monoclinic C6H6ClNO2 (P21/c, No. 14)
functional: r²SCAN+rVV10
electron occupation of the 2p subshell per nitrogen atom: 3.5
DOS-weighted average of E − E_VBM over occupied N 2p states: -5.97 eV
electron occupation of the 3p subshell per chlorine atom: 5.1
DOS-weighted average of E − E_VBM over occupied Cl 3p states: -3.75 eV

hexagonal NiNb4S8 (P63/mmc, No. 194)
functional: r2SCAN
resistivity × MFP, worst axis: 118 ×10⁻¹⁶ Ω m²
spin polarization of the current: 1 %

DyNbO4 (C2/c)
functional: r2SCAN
Bader partial charge averaged over Dy sites: 2.27 e
Bader partial charge averaged over Nb sites: 2.80 e
Bader partial charge averaged over O sites: -1.27 e

monoclinic IrSiTe (P21/c, No. 14)
functional: r²SCAN + spin-orbit coupling
valence-band spin-splitting energy: 0.00 meV
VB spin-splitting coefficient α: 0.00 eV Å
conduction-electron spin splitting: 0.00 meV
conduction-band spin-splitting constant α: 0.00 eV Å